Computed values

Calculations on the (11-20) facet of Ni<sub>2</sub>TeY<sub>2</sub> (space group P-6m2) (film 4.0 angstroms in thickness) with HSE06 yield a work function of 3.76 eV. Calculations on the (100) facet of CrRuTa<sub>6</sub> (space group I4/mmm) (film 4.5 angstroms in thickness) with PBEsol yield a work function of 4.59 eV. With r2SCAN, we obtain for the (11-20) facet of InZr<sub>2</sub> (space group P6<sub>3</sub>/mmc) (film 10.0 angstroms in thickness) a work function of 4.14 eV. Calculations on the (100) facet of CaGePt<sub>2</sub>Si (space group P4/nmm) (film 10.6 angstroms in thickness) with rev-vdW-DF2 yield a work function of 4.30 eV. With SOGGA, we obtain for the (11-20) facet of Hf<sub>2</sub>N<sub>4</sub>TiZr (space group P3m1) (film 7.7 angstroms in thickness) a work function of 3.78 eV. Calculations on the (110) surface of Mg4MnPd5 (space group P4/mmm) (8.5 Å film) with HSE12s (remark: not the ground state) yield a work function of 3.96 eV. With r²SCAN+rVV10, we obtain for the (10-10) facet of Ge<sub>3</sub>Y<sub>2</sub>Zn<sub>6</sub> (space group P-62m) (film 12.9 angstroms in thickness) a work function of 3.90 eV. Calculations on a (001) film of ZrNb2Mo2 (about 9 Å thick (on the ordered crystal's own axes), with W for the outermost Mo) with HSEsol yield a work function of 4.74 eV. With LDA, we obtain for the (101) facet of MnSiTa<sub>4</sub> (space group P4/mcc) (film 3.9 angstroms in thickness) a work function of 4.20 eV. Calculations on the (11-20) facet of PdSr<sub>2</sub>Zn (space group R3m) (film 4.4 angstroms in thickness) with LDA (remark: doubtful) yield a work function of 1.86 eV. With HSE06, we obtain for the (001) facet of Co<sub>7</sub>Nb<sub>2</sub> (space group C2/m) (film 5.8 angstroms in thickness) (remark: doubtful) a work function of 4.60 eV. With r2SCAN, we obtain for the (110) facet of Nb<sub>4</sub>RhTa<sub>3</sub> (space group P4/mmm) (film 6.9 angstroms in thickness) a work function of 4.54 eV. Calculations on the Br<sub>Se</sub> defect (site 6 of 8) in a sheet of HfPt<sub>4</sub>S<sub>2</sub>Se<sub>8</sub> (1 out of 16) with HSE06 (remark: doubtful) yield a work function of 4.91 eV. Calculations on the (100) facet of B<sub>2</sub>Ni<sub>5</sub>Zr (space group Immm) (film 6.7 angstroms in thickness) with HSE03 yield a work function of 4.35 eV. With HSE06+D3(BJ), we obtain for a nanosheet of Nb<sub>3</sub>Se<sub>8</sub>W (space group Cm) (2-layer stack) a work function of 5.67 eV. Calculations on the (101) facet of InTe (space group I4/mcm) (film 10.8 angstroms in thickness) with PBEsol yield a work function of 4.27 eV. With HSE06, we obtain for the (001) facet of InSr<sub>3</sub>Zn (space group Cmcm) (film 8.5 angstroms in thickness) a work function of 2.95 eV. Calculations on the (001) surface of Ag3Al (space group C2/c) (7.0 Å film) with HSE06 (remark: doubtful) yield a work function of 4.59 eV. With HSE06, we obtain for the (100) facet of Cl<sub>2</sub>CuFRb (space group I4/mcm) (film 10.9 angstroms in thickness) a work function of 6.43 eV. Calculations on the (110) facet of Sc<sub>4</sub>Y (space group I4/m) (film 10.4 angstroms in thickness) with PBEsol yield a work function of 3.10 eV. Calculations on the (001) facet of Ni<sub>5</sub>PPt<sub>6</sub> (space group Immm) (film 11.5 angstroms in thickness) with PBEsol yield a work function of 5.35 eV. Calculations on the (100) facet of NiRh<sub>3</sub> (space group I4/mmm) (film 7.4 angstroms in thickness) with optPBE-vdW yield a work function of 5.30 eV. Calculations on the (11-20) facet of C<sub>2</sub>InSnY<sub>4</sub> (space group P-6m2) (film 7.1 angstroms in thickness) with PBEsol yield a work function of 2.43 eV. Calculations on the (11-20) facet of hcp Au (space group P6<sub>3</sub>/mmc) (film 5.7 angstroms in thickness) with HSE06 yield a work function of 4.91 eV. Experimentally, Au (phase not stated) has a work function of 5.1 eV (typical value, very clean surface).